DFT results

At the r2SCAN meta-GGA level, orthorhombic Ag1 Ga2 In8 (Immm, No. 71) shows a C_abs/V of a small sphere in water (400–700 nm) of 4.1 μm²/μm³ and a C_abs/V of a small sphere in water (700–1350 nm) of 1.0 μm²/μm³.

At the r2SCAN meta-GGA level, tetragonal Rh1 Sc2 Zr1 (P4/mmm, No. 123) shows a C_abs/V of a small sphere in water (400–700 nm) of 19 μm²/μm³ and a C_abs/V of a small sphere in water (700–1350 nm) of 6.2 μm²/μm³.

According to r2SCAN meta-GGA, tetragonal Ru2 Si2 Sr1 (I4/mmm, No. 139) has a C_abs/V of a small sphere in water (400–700 nm) of 18 μm²/μm³ and a C_abs/V of a small sphere in water (700–1350 nm) of 7.6 μm²/μm³.

At the r2SCAN meta-GGA level, rhombohedral Al1 Au2 Y1 (R-3m, No. 166) shows a C_abs/V of a small sphere in water (400–700 nm) of 28 μm²/μm³ and a C_abs/V of a small sphere in water (700–1350 nm) of 4.2 μm²/μm³.

According to r2SCAN meta-GGA, hexagonal Ag1 Sn1 Y1 (P6_3mc, No. 186) has a C_abs/V of a small sphere in water (400–700 nm) of 13 μm²/μm³ and a C_abs/V of a small sphere in water (700–1350 nm) of 2.6 μm²/μm³.

At the r2SCAN meta-GGA level, tetragonal Ga2 Mo1 Zr2 (P4/mbm, No. 127) shows a C_abs/V of a small sphere in water (400–700 nm) of 11 μm²/μm³ and a C_abs/V of a small sphere in water (700–1350 nm) of 7.0 μm²/μm³.

At the r2SCAN meta-GGA level, Ba2PdZn2 (C2/m) shows a C_abs/V of a small sphere in water (400–700 nm) of 33 μm²/μm³ and a C_abs/V of a small sphere in water (700–1350 nm) of 6.3 μm²/μm³.

At the r2SCAN meta-GGA level, Sc2MgCu2 (P4/mbm) shows a C_abs/V of a small sphere in water (400–700 nm) of 25 μm²/μm³ and a C_abs/V of a small sphere in water (700–1350 nm) of 5.9 μm²/μm³.

According to r2SCAN meta-GGA, orthorhombic As1 Zr2 (Pnma, No. 62) has a C_abs/V of a small sphere in water (400–700 nm) of 15 μm²/μm³ and a C_abs/V of a small sphere in water (700–1350 nm) of 4.9 μm²/μm³.

At the r2SCAN meta-GGA level, tetragonal Mg1 Pd2 Y2 (P4/mbm, No. 127) shows a C_abs/V of a small sphere in water (400–700 nm) of 23 μm²/μm³ and a C_abs/V of a small sphere in water (700–1350 nm) of 5.4 μm²/μm³.

At the r2SCAN meta-GGA level, Ca2ScAu2 (P4/mbm) shows a C_abs/V of a small sphere in water (400–700 nm) of 30 μm²/μm³ and a C_abs/V of a small sphere in water (700–1350 nm) of 5.0 μm²/μm³.

According to r2SCAN meta-GGA, orthorhombic Au1 In5 Y6 (Cmmm, No. 65) has a C_abs/V of a small sphere in water (400–700 nm) of 15 μm²/μm³ and a C_abs/V of a small sphere in water (700–1350 nm) of 4.1 μm²/μm³.